crystal & case & method & remark & reaction energy relative to isolated adsorbed species, without coadsorbate interactions [eV] \\
\hline
the reaction BH3* + F* → BH2* + HF* on Rh(111) precovered with 11.9 F per nm² & 1.01 nm² cell & r2SCAN+rVV10//rev-vdW-DF2 & not checked against measurements; an adsorbed state may be short-lived; the slab's lower magnetic state isn't used & -1.96 \\
elementary step ZrBr2(ads) + H(ads) → ZrBr(ads) + HBr(ads) on D023-ZrAl3(110) (Al termination) & - & r2SCAN+rVV10//rev-vdW-DF2 & this method puts whole depositions too far uphill & 2.16 \\
the reaction BHF* → BH* + F* on Ir(100) & - & RPBE//rev-vdW-DF2 & not checked against measurements & 0.03 \\
reaction Hf(cyclo[CCHCHCHCH])Cp(NH)Cl* → HfCp(NH)Cl* + cyclo[CCHCHCHCH]* on Hf/N-terminated HfN(100) & - & optB88-vdW//rev-vdW-DF2 & this method puts whole depositions too far uphill & 0.31 \\